Formula	Space group	Case	Method	Remark	Result
gaseous MgCl(NCO)	-	name: chloro(isocyanato)magnesium	ωB97M-V//ωB97X-D3(BJ)	-	weight of N-centered 2p orbitals in the vertical-ionization hole orbital 59 %; weight of O-centered 2p orbitals in the vertical-ionization hole orbital 37 %; √⟨r²⟩ of the orbital emptied upon vertical ionization 1.5 Å
gaseous YCl2(SMe)	-	name: dichloro(methanethiolato)yttrium	PBE0-D3(BJ)//ωB97X-D3(BJ)	not checked against measurements	vertical ionization potential 9.26 eV; AIE 8.54 eV; vertical EA 1.23 eV; EA_ad 1.35 eV; VDE of the anion 1.53 eV
reaction Mo((CH3)3CN)2(N(CH3)2)2* → Mo((CH3)3CN)2(N(CH3)2)* + N(CH3)2* on Mo(321)	-	-	harmonic transition-state theory on RPBE//rev-vdW-DF2	-	log10 k_fwd (s⁻¹) at 200 °C 6.0; log10 k_fwd (s⁻¹) at 300 °C 6.9; log10 k_fwd (s⁻¹) at 400 °C 7.6; common logarithm of the rate constant of the back reaction in s⁻¹ per site, at 300 °C and unit coverages -17.4; log10 of the reaction probability per gas-surface collision at 300 °C -9.3
amorphous gallium zinc oxide with an atomic Ga:Zn ratio of 5:1	-	O atom (bonded to 1 Ga and 3 Zn; 2.85 Å from the defect) at an O vacancy holding two H (charge 0; as two H on metals; the missing O was bonded to 2 Ga and 2 Zn; nearest metals Zn at 1.8 Å, Ga at 2.0 Å, Ga at 2.1 Å, Zn at 2.3 Å and Ga at 3.3 Å)	r²SCAN	such values missed their lab check; a learned potential made the glass; the sign means little, as η is near 1	¹⁷O QCC (C_Q) 3.54 MHz; asymmetry parameter η of the electric field gradient tensor 0.90
2H-WS2	-	H interstitial next to a H interstitial, 2H polytype, at the measured lattice, charge 0, C2h symmetry, local vibrational mode: the 2nd highest of 5, mainly a rattling of the whole H2 molecule	r²SCAN	-	fraction of the mode's kinetic energy on the other of the two defect H atoms 0.47; kinetic energy distribution (KED) fraction for one of the two H atoms in the defect 0.47; inclination to the c axis of the motion of the other atom of the defect's hydrogen pair 7 degrees
Rh	Fm-3m	free-standing (111) slab, 1.1 nm thick,, 5-atomic-layer slab, ordered N adsorption on the top side at a coverage of 8 × 10¹⁴ atoms/cm²	RPBE on rescaled r²SCAN geometries	functionals differ widely on its moments	DOS at E_F per conductor atom 1.61 states/(eV atom)
process e⁻ + CF3CHFCHF2 → CHF2CHF + CF3⁻ (dissociative attachment, gas phase)	-	parent molecule: 1,1,1,2,3,3-hexafluoropropane	ωB97M-V//ωB97X-D3(BJ)	not checked against measurements	thermochemical threshold E_th(0 K) 2.23 eV
hcp-Ru(10-11) slab with one C atom adsorbed per supercell	-	terminated with the top layer 0.34 Å above the second layer, surface cell area 105 Å²	r²SCAN + Boltzmann transport	this method missed its lab check	diffuse scattering fraction 1 - p (0 for specular scattering) 0.636; Δρ·d per surface, thick-film limit, averaged over current directions 5.74 μΩ cm nm; excess resistivity × film thickness per surface, thick-film limit, for current flow along [1-210] 5.40 μΩ cm nm; excess resistivity × film thickness per surface, thick-film limit, for current flow along [10-1-2] 6.07 μΩ cm nm; effective diffuse-scattering area per defect 12.0 Å²; increase in ρt over the clean surface, normalized to 1 defect per nm² 1.08 μΩ cm nm
an extra Rh atom in hydrogenated amorphous silicon carbide (SiC:H) with 42% H	-	charge +1, mean over cells' lowest sites	r²SCAN	the glass is a bond-switching model	spin moment of the whole cell (N↑ − N↓) 0 μ_B
MoSe2 (bottom)/MoSSe (top) bilayer with stacking sequence AbA CbC and S-Mo-Se planes in ascending order	-	stacking notation starts at the bottom, capitals mark anions, common in-plane lattice imposed on the layers	optB86b-vdW	not checked against measurements	electrostatic potential jump from the vacuum below to the vacuum above 615.2 mV; in-plane rigid-layer mode frequency 14.9 1/cm; wavenumber of the rigid-layer breathing mode 28.6 1/cm
amorphous indium zinc oxide with an atomic In:Zn ratio of 1:1	-	O atom (bonded to 2 In and 2 Zn; 2.90 Å from the defect) at an O vacancy holding two H (charge 0; as two H on metals; the missing O was bonded to 4 In; nearest metals In at 2.1 Å, In at 2.2 Å, In at 2.2 Å, In at 2.3 Å and Zn at 3.5 Å)	r²SCAN	not checked against measurements; a learned potential made the glass; with the core hole its sign may differ	O 1s binding energy shift in the initial-state approximation, relative to the O mean in the pristine film -0.27 eV; initial-state O 1s core-level binding energy shift relative to the same atom in the defect-free structure -0.03 eV
F on O's site in a stack of amorphous SiO2 between Ru(0001) electrodes with 1.1 more O per nm²	-	at interface 1, 2.4 Å away from the last atomic plane of the electrode, bonded to 1×Ru and 1×Si, 10.5×10¹³ cm⁻²	LAK	one site in one model; not checked against measurements	ΔE_f at the gate-electrode Fermi level, F2 and O2 molecules as references -0.83 eV